We ran r²SCAN+rVV10 on an isolated sheet of BSe (bilayer, 180° twist, Se on top of B) and found that its interlayer binding energy of the bilayer is 0.266 J m⁻². We ran WC on monoclinic Zn2Cd2S2SeTe (C2) ((1+1) SL) and found that its V/N is 24.5 Å³ per atom. We ran r2SCAN on HfTaMn2 (P4/mmm) and found that its total magnetic moment per atom is 0.13 μB per atom. We ran r²SCAN-L on A15 Mo3Ge (remark: doubtful: it includes the strain energy of another functional's geometry) and found that its formation enthalpy is -0.12 eV per atom. In the lab, Mo3Ge (Pm-3n) shows a formation enthalpy of -21 kJ/mol. When orthorhombic Ru4SiGe (Pmc21) ((1+1) SL) is calculated with r2SCAN, the formation enthalpy is -0.24 eV per atom. When tetragonal Yb2PdPtSb2 (P-4m2) ((1+1) SL) is calculated with WC, the electronic density of states near the Fermi level (within about 0.4 eV) is 5.340 states/eV per atom. We ran optB88-vdW+U on tetragonal YInAl2 (P4/mmm) and found that its electronic density of states near the Fermi level (within about 0.4 eV) is 0.369 states/eV per atom. When trigonal ZrNbC (P3m1) ((3+3) SL) is calculated with r2SCAN, the electronic density of states near the Fermi level (within about 0.4 eV) is 0.691 states/eV per atom. We ran HSE06 on Zn2SnGeAs4 (Pc) (2 + 2 superlattice) (remark: doubtful: a label or description may not fit the structure that was computed) and found that its calculated density is 5.355 g/cm³, its average distance from each atom to its closest neighbor is 2.469 Å, its unit-cell parameter a is 7.063 Å, its unit-cell parameter b is 8.191 Å, its lattice constant c is 7.055 Å and its lattice parameter β (conventional cell) is 109.1 degrees. We ran PBEsol+D3(BJ) on an isolated sheet of Ga2TeSe (bilayer, 180° twist, Se on top of Ga) and found that its interlayer binding energy of the bilayer is 0.480 J m⁻². We ran PET-OMat-S (machine-learned potential) on cubic Be4IrAl (F-43m) and found that its Poisson's ratio (Hill) is 0.168, its polycrystalline longitudinal elastic wave velocity v_l is 7.414 km s⁻¹, its transverse acoustic velocity v_T in polycrystalline form is 4.682 km s⁻¹ and its elastic Debye temperature θ_D is 723.2 K. We ran r2SCAN on tetragonal MnPtNi6 (P4/mmm) ((1+1) SL) (remark: doubtful) and found that its elastic Debye temperature θ_D is 440.7 K. We ran LDA on MgAu3 (Pmmn) and found that its electronic density of states near the Fermi level (within about 0.4 eV) is 0.289 states/eV per atom. We ran PBEsol+DMFT on hexagonal ZrMnGeC (P-6m2) and found that its maximum PM-phase persistent d-shell moment is 0.921 μ_B, its maximum instantaneous local moment of a d shell is 2.106 μ_B and its quasiparticle mass enhancement is 2.114. We ran revTPSS on tetragonal Cs4Cd4P2BiSb (P4mm) ((2+2) SL) and found that its calculated bandgap energy is 0.00 eV. When hexagonal InSn (P-6m2) ((1+1) SL) is calculated with HSE06, the V/N is 27.1 Å³ per atom.